DFT results

Ag2Sn in P-1 by SOGGA11 → density of states within about 0.4 eV of the Fermi energy 0.321 states/eV per atom
MgZn3Zr4Rh4 in I4mm, -2.4% uniaxial strain along [001], other dimensions held by r2SCAN+rVV10 → density of states within about 0.4 eV of the Fermi energy 0.558 states/eV per atom, E_strain 6.509 meV per atom, tension-positive uniaxial stress -5.487 GPa